Calculated properties

Compound & Space group & System & Theory & Remark & Result \\
\hline
InGa$_{2}$AsSb$_{2}$ & P3m1 & Si$_\text{Ga}$ defect (site 2 of 4), sublattice concentration 1/12 & MS1 & doubtful: it includes the strain energy of another functional's geometry & ΔE$_{sub}$ 1.25 eV \\
Zr$_{4}$Co$_{7}$Ge$_{6}$ & Im$\bar{3}$m & - & AM05 & - & electronic density of states near the Fermi level (within about 0.4 eV) 0.559 states/eV per atom \\
Y$_{4}$Ag$_{3}$Zn & P4/mmm & Au$_\text{Zn}$ defect, sublattice concentration 1/4 & optB88-vdW & - & electronic density of states near the Fermi level (within about 0.4 eV) 0.883 states/eV per atom \\
ordered Sr$_{0.25}$Ca$_{0.75}$ZnO$_{2}$ & Pm & - & r²SCAN & doubtful & hole eff. mass (directional harmonic avg.) 1.805 m₀ \\
Y$_{2}$AgSe (110) & Cmcm & 7.8 Å thick film & HSE & - & work function 2.90 eV \\
Zr$_{2}$B & R$\bar{3}$m & S$_\text{B}$ defect, sublattice concentration 1/8 & r²SCAN & - & unit cell dimension a 3.251 Å; lattice parameter c 34.16 Å; average bond length at the dopant site (3 nearest neighbors) 2.054 Å; relative change in mean atomic volume 2.036 % \\
Ta2Pd & Fmmm & (100) surface, 12.7 Å film & r²SCAN+SOC & - & work function 3.96 eV \\
Y$_{2}$Ir$_{4}$GaGe$_{3}$ & P$\bar{4}$m2 & neutral Va$_\text{Ir}$ defect (site 3 of 3), 30-atom simulation cell, with respect to the elemental phases & SevenNet-l3i5 (machine-learned potential) & - & E$_{f}$ 1.01 eV \\
Y$_{2}$Ni$_{3}$Cu (10$\bar{1}$0) & P6$_{3}$/mmc & 4.4 Å thick film & r²SCAN+rVV10 & - & surface energy 1.52 J/m2 \\
V$_{2}$CoNi$_{2}$Si$_{4}$ (11$\bar{2}$0) & P3m1 & 7.5 Å thick film & GGA-PBEsol & - & electronic density of states near the Fermi level (within about 0.2 eV) 0.719 states/eV per atom; spin polarization near E$_{F}$ 8.44 %; largest single-site spin moment (m$_{max}$) 2.221 μ_B \\
NbWB (100) & Cmcm & 8.1 Å thick film & r²SCAN & - & work function 4.19 eV \\
Ti$_{2}$BN (100) & Cmcm & 6.2 Å thick film & HSE12s & doubtful: it includes the strain energy of another functional's geometry & surface energy 3.22 J/m2 \\
SrAu$_{2}$SnSe$_{4}$ & I222 & - & DFT-LDA & - & hole eff. mass (directional harmonic avg.) 0.463 m₀ \\
BaGa4 & I4/mmm & (100) surface, 9.1 Å film & GGA-PBEsol & doubtful & electronic density of states near the Fermi level (within about 0.2 eV) 0.553 states/eV per atom \\
BaAgBiSe$_{3}$ & P2$_{1}$/m & Sn$_\text{Bi}$ defect, sublattice concentration 1/4 & r²SCAN & - & theoretical maximum bandgap in the neighbourhood of the Fermi energy 0.724 eV; theoretical energy gap between occupied and unoccupied states 0.000 eV \\
ordered Cs$_{0.5}$Na$_{0.5}$CdSb (11$\bar{2}$0) & P$\bar{3}$m1 & 7.3 Å thick film & GGA-PBEsol & - & surface energy 0.38 J/m2 \\
MgNi$_{2}$Sb & Fm$\bar{3}$m & Mn$_\text{Ni}$ defect, sublattice concentration 1/16 & HSE & - & ΔE$_{sub}$ 0.78 eV \\
HfNiGe$_{2}$ (100) & Pmn2$_{1}$ & 5.8 Å thick film & GGA-PBEsol & - & theoretical energy gap 0.00 eV \\
ordered MgSe$_{0.5}$Te$_{0.5}$ & P4/mmm & - & HSE & - & unit cell dimension a 4.048 Å; lattice parameter c 5.704 Å; density 4.534 g/cm^3; mean NN distance 2.852 Å; separation of the closest pair of atoms 2.852 Å \\
ordered CaRhSn$_{0.25}$Si$_{0.5}$Ge$_{0.25}$N & Pm & - & r²SCAN & - & E$_{form}$ -0.92 eV atom⁻¹ \\
ScCo$_{2}$Ga$_{3}$ & Cmcm & - & SCAN+rVV10 & doubtful: the cell isn't fully relaxed & E$_{form}$ -0.44 eV atom⁻¹ \\
CeTeCl & P4/nmm & - & r²SCAN & - & theoretical energy gap 0.00 eV \\
Co$_{3}$Ga$_{2}$Ge & Cmmm & - & optPBE-vdW & - & electronic density of states near the Fermi level (within about 0.4 eV) 0.572 states/eV per atom; spin polarization near E$_{F}$ 17.27 %; largest single-site spin moment (m$_{max}$) 0.525 μ_B \\
SiSe$_{2}$ & I$\bar{4}$2d & - & r²SCAN & - & B$_{0}$ 25 GPa \\
Ca$_{2}$Cu$_{3}$Zn & P6$_{3}$/mmc & - & GGA-PBEsol & - & B$_{0}$ 68 GPa \\
ordered ZrSe$_{1.5}$Te$_{0.5}$ & Cc & - & PET-OMAD-S (machine-learned potential) & doubtful: it includes the strain energy of another functional's geometry & E$_{form}$ -1.22 eV atom⁻¹ \\
Heusler MnFe$_{2}$Si & - & Sn$_\text{Mn}$ defect, sublattice concentration 1/8 & HLE17 & - & electronic density of states near the Fermi level (within about 0.4 eV) 0.962 states/eV per atom; spin polarization near E$_{F}$ -52.30 %; total spin moment m$_{s}$ of the cell 51.42 μ_B; largest single-site spin moment (m$_{max}$) 3.163 μ_B \\
MoReS$_{3}$Se & P2/m & - & r²SCAN & - & electronic density of states near the Fermi level (within about 0.4 eV) 0.413 states/eV per atom \\
V$_{3}$Pd$_{4}$ & Cmmm & Pt$_\text{Pd}$ defect (15-fold site), sublattice concentration 1/16 & SevenNet-0 (machine-learned potential) & - & ΔE$_{sub}$ -0.53 eV \\
WIr3 & Pmmn & (100) surface, 8.7 Å film & GGA-PBEsol & - & electronic density of states near the Fermi level (within about 0.2 eV) 0.768 states/eV per atom \\
Co2WSi2 & Fmmm & - & r²SCAN & - & electronic density of states near the Fermi level (within about 0.4 eV) 0.653 states/eV per atom; VRH shear modulus G 97.45 GPa; E$_{Hill}$ 258.3 GPa; ν$_{H}$ 0.325; polycrystalline longitudinal sound velocity 6.192 km/s; v$_{t}$ (polycrystal) 3.152 km/s \\
RhBi4 & P4/nbm & - & HSE & - & electronic density of states near the Fermi level (within about 0.2 eV) 0.475 states/eV per atom \\